Simulation summary

Compound & Space group & Case & Functional & Remark & Result \\
\hline
CrSi$_{15}$N$_{32}$ & R$\bar{3}$, no. 148 & (3$\bar{2}$$\bar{1}$2) surface & r²SCAN & may be polar & E$_{surf}$ 3.0 J m-2 \\
NbTaSe & P4/nmm, no. 129 & - & r²SCAN & - & formation energy per atom -0.6 eV atom⁻¹ \\
InPt$_{12}$Mn$_3$ & Im$\bar{3}$m, no. 229 & - & r²SCAN & - & modulus of rigidity (G) 79 GPa; E 211 GPa \\
Zn$_5$PtZr & P4/mmm, no. 123 & (112) surface & r²SCAN & - & E$_{surf}$ 1.4 J m-2 \\
TiNb3C4 & Cmmm & - & r²SCAN & - & incompressibility 301 GPa \\
β-TaLi$_3$O$_4$ & C2/c, no. 15 & - & HSE & - & formation energy per atom -2.6 eV atom⁻¹ \\
AgLa$_4$Te$_3$ & P2/c, no. 13 & - & r²SCAN & - & formation energy per atom -1.4 eV atom⁻¹ \\
V$_2$Nb$_4$Si$_5$ & Ibam, no. 72 & (121) surface & r²SCAN & - & workfunction 4.2 eV \\
Zn2GeS4 & I-4 & - & DD-RSH-CAM with spin-orbit coupling & - & calculated E$_{gap}$ 3.6 eV \\
InAsTe3 & P21/m & - & optB86b-vdW & - & volume per atom 30 Å³ per atom \\
Hf$_3$C$_2$As & P6$_3$/mmc, no. 194 & - & r²SCAN & - & magnetic moment per atom 0.0 μB per atom \\
ordered Sn$_{0.5}$Si$_{0.5}$S$_2$ & I$\bar{4}$, no. 82 & - & r²SCAN & - & incompressibility 21 GPa \\
PdHg$_7$Rb$_{16}$F$_{32}$ & P4/mmm, no. 123 & (201) surface & r²SCAN & - & E$_{surf}$ 0.3 J m-2 \\
Pt$_6$Mg$_2$B & P4/mmm, no. 123 & - & revTPSS & - & volumetric mass density 15.52 g cm⁻³; Fermi-level density of states 0.46 per eV per atom \\
InAgSiSe$_4$ & I$\bar{4}$, no. 82 & - & r2SCAN+rVV10 & - & volume per atom 27 Å³ per atom \\
ordered AlTe$_{0.5}$Se$_{0.5}$ & P$\bar{6}$m2, no. 187 & - & the study of doping limits (r2SCAN+rVV10, against HSE06's band edges) & - & E$_C$ − E$_F$ at the n-type doping limit -0.56 eV; p-type pinning energy relative to the VBM -0.48 eV \\